Calculations on a neutral Ba vacancy in NaBaBO3 (space group No. 12) (calculated in a cell of 48 atoms) with PBEsol+D3(BJ) yield a total spin magnetic moment of the cell of 1.999 Bohr magnetons and a maximum site-projected spin moment of 0.155 Bohr magnetons.
Calculations on Cd2Zn3HgS3Se3 (space group No. 8) with hybrid DFT (HSE06) yield a calculated band gap of 1.72 eV.
With DFT (r2SCAN), we obtain for the (101) Ba3Ni2O6 surface (space group No. 139) (3.8 Å slab) an E_vac − E_F of 4.05 eV.
Calculations on the (110) Ag9Cu surface (space group No. 47) (4.6 Å slab) with hybrid DFT (HSE06) (remark: doubtful: it includes the strain energy of another functional's geometry) yield an E_surf of 0.79 J/m^2.